When Pb2ScTaO6 in R3 is calculated with r²SCAN, the mean atomic volume is 13.6 A^3/atom.
We ran r²SCAN+rVV10 on Ca$_3$S$_2$Br$_2$ in R$\bar{3}$m, #166 and found that its density is 3.08 g/cm^3, its energy above the convex hull of competing phases is 8 meV/atom and its E$_{coh}$ is 4.65 eV/atom.
We ran r²SCAN on SrCoSi$_3$ in I4mm, #107 and found that its density is 4.57 g/cm^3, its energy above the convex hull of competing phases is 109 meV/atom, its E$_{coh}$ is 4.46 eV/atom and its density of states at the Fermi level is 0.39 per eV per atom.
We ran r²SCAN+rVV10 on Cd$_5$Te$_4$Cl$_2$ in P4$_2$/nmc, #137 and found that its mean atomic volume is 31.7 A^3/atom.